Simulation summary

We ran optB88-vdW on N<sub>6</sub>NbTi<sub>4</sub>Zr (space group P3m1) and found that its calculated band gap is 0.00 eV.
We ran r2SCAN+SOC on Be<sub>4</sub>MgSSe<sub>4</sub> (space group I-4m2) and found that its calculated band gap is 2.95 eV.
We ran r2SCAN on FeCo2Pb (space group Fm-3m) (on the lattice of FeCo2Ge) and found that its mean distance to the nearest neighbour is 2.469 Å and its mean distance from the Pb site to its 8 nearest neighbours is 2.469 Å.
When BaGe<sub>2</sub>PdSi (space group I4mm) (+3% biaxial strain parallel to (100), zero out-of-plane strain) is calculated with HSE06, the density of states within about 0.2 eV of the Fermi level is 0.342 states/eV per atom, the energy relative to the unstrained cell is 18.97 meV/atom and the mean in-plane stress, positive in tension is 4.517 GPa.